DFT results

When orthorhombic Bi₂In₉Ba₃ (Immm) is calculated with r2SCAN, the unscreened plasma energy of free electrons is 3.95 eV, the least unscreened plasma energy over polarisations is 2.93 eV, the lowest plasmon is 10.44 eV, the plasmonic quality −ε1/ε2 at 633 nm is 0.25, the sunlight absorbed by an opaque piece is 36 % and the daylight through a 10 nm film is 22 %.

When monoclinic MnGeBr₄ (C2/m) is calculated with r2SCAN+U+rVV10, the shear modulus is 10.8 GPa, the Young's modulus is 27.7 GPa, the Poisson ratio is 0.28, the density is 4.40 g/cm³, the hydrostatic bulk modulus is 19.1 GPa and the universal anisotropy index is 1.6.

When InPuF6 (Fm-3m) is calculated with r2SCAN+U, the field gradient Vzz (In) is -1.52 ×10²¹ V/m², the field gradient's asymmetry (In) is 0.00, the quadrupole coupling size (In) is 28.3 MHz, the highest NQR line (In) is 4.72 MHz, the field gradient Vzz (F) is 9.34 ×10²¹ V/m² and the field gradient's asymmetry (F) is 0.01.

When rhombohedral LiCmPo₂ (R3̄m) is calculated with HSE06, the theoretical band gap is 1.29 eV.

We ran r2SCAN+rVV10 on YSn2Se4 (Cmcm) and found that its interband ε2 (0.5 eV) is 18, its interband ε2 (0.75 eV) is 8.4, its interband ε2 (1 eV) is 4.5, its interband ε2 (1.25 eV) is 2.3, its interband ε2 (1.5 eV) is 2.3 and its interband ε2 (2 eV) is 6.7.

We ran r2SCAN on RhP3 (Im-3) and found that its interband ε2 (3 eV) is 17 and its interband ε2 (5 eV) is 15.

We ran r2SCAN on hexagonal Al₉Mn₂Y (P6/mmm) and found that its plasma frequency is 2.96 eV, its rms Fermi velocity is 4.03 ×10⁵ m/s, its resistivity times mean free path is 26.0 ×10⁻¹⁶ Ω m², its lowest plasma frequency is 1.79 eV, its highest plasma frequency is 4.47 eV and its resistivity times mean free path along best axis is 13.0 ×10⁻¹⁶ Ω m².

We ran r2SCAN+U on monoclinic trinickel tellurate (P2₁/c) and found that its mean electron mass is 0.38 electron masses.

We ran r2SCAN on orthorhombic Pt₄Y₃Ca₃ (Amm2) and found that its plasma frequency is 2.75 eV, its rms Fermi velocity is 3.24 ×10⁵ m/s, its resistivity times mean free path is 23.2 ×10⁻¹⁶ Ω m², its lowest plasma frequency is 2.50 eV, its highest plasma frequency is 3.14 eV and its resistivity times mean free path along best axis is 17.8 ×10⁻¹⁶ Ω m².

We ran r2SCAN on orthorhombic IrRhNiSc (Pmmm) and found that its field gradient Vzz (Sc) is 1.10 ×10²¹ V/m², its field gradient's asymmetry (Sc) is 0.34, its quadrupole coupling size (Sc) is 5.83 MHz, its highest NQR line (Sc) is 1.23 MHz, its field gradient Vzz (Ni) is 0.84 ×10²¹ V/m² and its field gradient's asymmetry (Ni) is 0.50.

When orthorhombic AuTa₅ (Cmmm) is calculated with r2SCAN, the nearest neighbours (Ta–Ta) is 2.82 Å and the nearest neighbours (Ta–Au) is 2.83 Å.

When Ti6Zn5Sn (Cmmm) is calculated with r2SCAN, the volume is 16.0 Å³ per atom.